Formula	Case	Method	Remark	Result
a rearranged form of amorphous InGaZnO4 with OH, after replacing 1.7 OH per nm² by Cl	1.16 nm² cell	r2SCAN+rVV10	from a provisional projection; one patch of a glass that a learned potential made	mean ICOHP of the intact In–O back bonds before modification, for surface In bonded to 1 Cl of the added atoms -3.20 eV; back-bond strength as mean ICOHP after modification, intact In–O bonds of surface In bonded to 1 added Cl -3.14 eV
TiN(111), with a full layer of O in the places of the next N, after adsorbing 19.4 F per nm²	0.93 nm² cell	r2SCAN+rVV10	a rebuilt layer, which a real surface needn't reach; from a provisional projection	average ICOHP per intact Ti–O backbond prior to modification, for raised surface Ti coordinated to 3 added F -4.21 eV; mean post-modification ICOHP of the unbroken back bonds to oxygen for a lifted surface titanium atom bonded to 3 of the added fluorine atoms -4.71 eV
hydroxylated wurtzite ZnO(0001) with 5.6 bridging OH per nm², in which 3.7 OH per nm² have been swapped for Cl	1.08 nm^2 surface supercell	r2SCAN+rVV10	from a provisional projection; the polar slab has an unscreened field	mean ICOHP of the intact Zn–O back bonds before modification, for surface Zn bonded to 1 Cl of the added atoms -1.98 eV; back-bond strength as mean ICOHP after modification, intact Zn–O bonds of surface Zn bonded to 1 added Cl -1.97 eV
previously adsorbate-free (-111) face of monoclinic-phase HfO2 in which 10.7 oxygen atoms per nm² have been exchanged for sulfur	1.31 nm^2 surface supercell	r2SCAN+rVV10	a rebuilt layer, which a real surface needn't reach; from a provisional projection	mean ICOHP of the intact Hf–O back bonds before modification, for surface Hf bonded to 3 S of the added atoms -4.11 eV; back-bond strength as mean ICOHP after modification, intact Hf–O bonds of surface Hf bonded to 3 added S -4.63 eV
hydroxylated bixbyite Y2O3(111), with 3.1 bridging OH per nm², after adsorbing 3.1 HF per nm²	1.94 nm² cell	r2SCAN+rVV10	a rebuilt layer, which a real surface needn't reach; from a provisional projection	mean ICOHP of the intact Y–O back bonds before modification, for surface Y bonded to 1 F of the added atoms -3.54 eV; back-bond strength as mean ICOHP after modification, intact Y–O bonds of surface Y bonded to 1 added F -3.28 eV
surface formed by adsorbing HBr on bare MgO(100) at an areal density of 2.8 nm⁻²	1.41 nm^2 surface supercell	r2SCAN+rVV10	a rebuilt layer, which a real surface needn't reach; from a provisional projection	mean ICOHP of the intact Mg–O back bonds before modification, for surface Mg bonded to 1 Br of the added atoms -1.37 eV; back-bond strength as mean ICOHP after modification, intact Mg–O bonds of surface Mg bonded to 1 added Br -1.27 eV
hydroxylated α-Al2O3(0001), with 15.3 bridging OH per nm², after adsorbing 4.4 HF per nm²	1.37 nm² cell	r2SCAN+rVV10	a rebuilt layer, which a real surface needn't reach; from a provisional projection	mean ICOHP of the intact Al–O back bonds before modification, for surface Al bonded to 1 F of the added atoms -4.79 eV; back-bond strength as mean ICOHP after modification, intact Al–O bonds of surface Al bonded to 1 added F -4.89 eV
hydroxylated anatase TiO2(001), with 4.7 terminal OH per nm², after replacing 3.1 OH per nm² by F	1.28 nm² cell	r2SCAN+rVV10	a rebuilt layer, which a real surface needn't reach; from a provisional projection	mean ICOHP of the intact Ti–O back bonds before modification, for surface Ti bonded to 1 F of the added atoms -4.25 eV; back-bond strength as mean ICOHP after modification, intact Ti–O bonds of surface Ti bonded to 1 added F -4.30 eV
amorphous SiO2 with OH (rearranged, 4.1 HCl adsorbed per nm²)	1.45 nm^2 surface supercell	r2SCAN+rVV10	a rebuilt layer, which a real surface needn't reach; from a provisional projection; one patch of a glass that a learned potential made	mean ICOHP of the intact Si–O back bonds before modification, for surface Si bonded to 1 Cl of the added atoms -8.39 eV; back-bond strength as mean ICOHP after modification, intact Si–O bonds of surface Si bonded to 1 added Cl -9.06 eV
(010) surface of β-Ga2O3, hydroxylated with 5.8 terminal and 5.8 bridging OH groups per nm², following replacement of 11.6 of these groups per nm² with bromine atoms	1.37 nm^2 surface supercell	r2SCAN+rVV10	a rebuilt layer, which a real surface needn't reach; from a provisional projection	mean ICOHP of the intact Ga–O back bonds before modification, for surface Ga bonded to 1 Br of the added atoms -5.53 eV; back-bond strength as mean ICOHP after modification, intact Ga–O bonds of surface Ga bonded to 1 added Br -5.50 eV
initially bare (111)-oriented bixbyite In2O3 after a surface uptake of 4.5 × 10¹⁴ H atoms/cm²	1.78 nm^2 surface supercell	r2SCAN+rVV10	a rebuilt layer, which a real surface needn't reach; electrons probably enter the slab's conduction band, so it's sensitive to the cell and method; from a provisional projection	mean ICOHP of the intact In–O back bonds before modification, for surface In bonded to 1 H of the added atoms -3.83 eV; back-bond strength as mean ICOHP after modification, intact In–O bonds of surface In bonded to 1 added H -3.06 eV
hydroxylated rutile SnO2(110), with 4.7 terminal OH and 4.7 bridging OH per nm², after replacing 0.8 OH per nm² by F	1.29 nm^2 surface supercell	r2SCAN+rVV10	from a provisional projection; sensitive to the slab's thickness	mean ICOHP of the intact Sn–O back bonds before modification, for surface Sn bonded to 1 F of the added atoms -4.54 eV; back-bond strength as mean ICOHP after modification, intact Sn–O bonds of surface Sn bonded to 1 added F -4.64 eV